Task: estimate the r²SCAN result for the Ca-Cu-In-Ga compound Ca$_{2}$Cu$_{3}$InGa$_{4}$ (P-4m2, No. 115).
Answer: mean Bader basin volume (Ca) 14.2 Å³, mean Bader basin volume (Cu) 18.2 Å³, mean Bader basin volume (In) 22.8 Å³ and mean Bader basin volume (Ga) 20.1 Å³

Q: What does r²SCAN give for YSbO$_{4}$ (P-1, No. 2)?
A: The mean Bader basin volume (Y) is 12.4 Å³, the mean Bader basin volume (Sb) is 9.0 Å³ and the mean Bader basin volume (O) is 13.4 Å³.

Q: What does r²SCAN give for the Y-Rh-Al compound YRhAl$_{5}$ (P4/mmm, No. 123)?
A: The mean Bader basin volume (Y) is 15.4 Å³, the mean Bader basin volume (Rh) is 37.0 Å³ and the mean Bader basin volume (Al) is 14.7 Å³.

Q: What does r²SCAN give for Nb2AuGa (P4/mmm)?
A: The mean Bader basin volume (Nb) is 15.2 Å³, the mean Bader basin volume (Au) is 21.8 Å³ and the mean Bader basin volume (Ga) is 15.4 Å³.

Q: What does r²SCAN give for Li5Ni3N3 (P-62m)?
A: The mean Bader basin volume (Li) is 3.3 Å³, the mean Bader basin volume (Ni) is 19.8 Å³ and the mean Bader basin volume (N) is 16.3 Å³.

Q: What does r²SCAN give for Ag6AuIn (P-6m2)?
A: The mean Bader basin volume (Ag) is 17.3 Å³, the mean Bader basin volume (Au) is 20.4 Å³ and the mean Bader basin volume (In) is 18.0 Å³.

Q: What does r²SCAN give for the Sc-Zn-Ga compound Sc$_{3}$Zn$_{3}$Ga (Imm2, No. 44)?
A: The mean Bader basin volume (Sc) is 13.0 Å³, the mean Bader basin volume (Zn) is 22.5 Å³ and the mean Bader basin volume (Ga) is 22.0 Å³.

Task: estimate the r²SCAN result for the V-Rh-Pd-Cu compound VRhPdCu (P4mm, No. 99).
Answer: mean Bader basin volume (V) 9.4 Å³, mean Bader basin volume (Rh) 16.5 Å³, mean Bader basin volume (Pd) 16.8 Å³ and mean Bader basin volume (Cu) 11.3 Å³

Task: estimate the r2SCAN+rVV10 result for Ba$_{5}$Sb$_{3}$ (barium antimonide) (P6$_{3}$/mcm, No. 193).
Answer: mean Bader basin volume (Ba) 33.0 Å³ and mean Bader basin volume (Sb) 55.0 Å³

Task: estimate the r²SCAN result for MnTa$_{3}$S$_{8}$ (manganese tantalum sulfide) (P6$_{3}$mc, No. 186).
Answer: mean Bader basin volume (Mn) 10.7 Å³, mean Bader basin volume (Ta) 12.0 Å³ and mean Bader basin volume (S) 24.6 Å³

Task: estimate the r²SCAN result for the Sc-Ni-Rh compound Sc$_{4}$NiRh$_{3}$ (P4/mmm, No. 123).
Answer: mean Bader basin volume (Sc) 10.3 Å³, mean Bader basin volume (Ni) 20.2 Å³ and mean Bader basin volume (Rh) 23.1 Å³

Q: What does r²SCAN give for Y$_{3}$Mg$_{2}$CrS$_{8}$ (yttrium magnesium chromium sulfide) (R-3m, No. 166)?
A: The mean Bader basin volume (Y) is 14.1 Å³, the mean Bader basin volume (Mg) is 6.8 Å³, the mean Bader basin volume (Cr) is 10.6 Å³ and the mean Bader basin volume (S) is 32.3 Å³.

Q: What does r2SCAN+rVV10 give for Ba$_{2}$Ag$_{4}$GeSb$_{3}$ (P-4m2, No. 115)?
A: The mean Bader basin volume (Ba) is 27.2 Å³, the mean Bader basin volume (Ag) is 22.2 Å³, the mean Bader basin volume (Ge) is 24.1 Å³ and the mean Bader basin volume (Sb) is 30.2 Å³.

Task: estimate the r²SCAN result for the Sc-Rh-Ag compound Sc$_{8}$RhAg$_{2}$ (C2/m, No. 12).
Answer: mean Bader basin volume (Sc) 14.6 Å³, mean Bader basin volume (Rh) 42.2 Å³ and mean Bader basin volume (Ag) 38.7 Å³

Task: estimate the r2SCAN+U+rVV10 result for Rb$_{3}$Mn$_{2}$Cl$_{9}$ (rubidium manganese chloride) (C2/c, No. 15).
Answer: mean Bader basin volume (Rb) 27.2 Å³, mean Bader basin volume (Mn) 9.6 Å³ and mean Bader basin volume (Cl) 29.6 Å³

Task: estimate the r²SCAN result for SrCaPd (P21/c).
Answer: mean Bader basin volume (Sr) 24.7 Å³, mean Bader basin volume (Ca) 22.8 Å³ and mean Bader basin volume (Pd) 47.8 Å³

Task: estimate the r²SCAN result for CaNbO$_{3}$ (calcium niobium oxide) (R3c, No. 161).
Answer: mean Bader basin volume (Ca) 12.2 Å³, mean Bader basin volume (Nb) 9.9 Å³ and mean Bader basin volume (O) 13.3 Å³

Task: estimate the r²SCAN result for hexagonal RbMgF3 (P63/mmc).
Answer: mean Bader basin volume (Rb) 22.1 Å³, mean Bader basin volume (Mg) 4.5 Å³ and mean Bader basin volume (F) 14.3 Å³

Q: What does r2SCAN+U give for YMnAlO$_{5}$ (yttrium manganese aluminum oxide) (Pbam, No. 55)?
A: The mean Bader basin volume (Y) is 11.9 Å³, the mean Bader basin volume (Mn) is 6.5 Å³, the mean Bader basin volume (Al) is 3.5 Å³ and the mean Bader basin volume (O) is 12.5 Å³.

Task: estimate the r²SCAN result for ScPtSi$_{3}$ (scandium platinum silicide) (P2/m, No. 10).
Answer: mean Bader basin volume (Sc) 11.5 Å³, mean Bader basin volume (Pt) 26.0 Å³ and mean Bader basin volume (Si) 15.6 Å³

Q: What does r²SCAN give for the Yb-In compound YbIn$_{2}$ (P6$_{3}$/mmc, No. 194)?
A: The mean Bader basin volume (Yb) is 19.0 Å³ and the mean Bader basin volume (In) is 29.8 Å³.

Q: What does r²SCAN give for ordered CaIn$_{2.5}$Ga$_{0.5}$ (I4/mmm, No. 139)?
A: The mean Bader basin volume (Ca) is 14.3 Å³, the mean Bader basin volume (In) is 28.7 Å³ and the mean Bader basin volume (Ga) is 26.5 Å³.

Q: What does r2SCAN+rVV10 give for BaInGe$_{2}$Se$_{6}$ (C2/c, No. 15)?
A: The mean Bader basin volume (Ba) is 27.4 Å³, the mean Bader basin volume (In) is 19.3 Å³, the mean Bader basin volume (Ge) is 17.0 Å³ and the mean Bader basin volume (Se) is 33.4 Å³.

Task: estimate the r²SCAN result for BaIr4In6 (I-42m).
Answer: mean Bader basin volume (Ba) 25.4 Å³, mean Bader basin volume (Ir) 23.4 Å³ and mean Bader basin volume (In) 21.4 Å³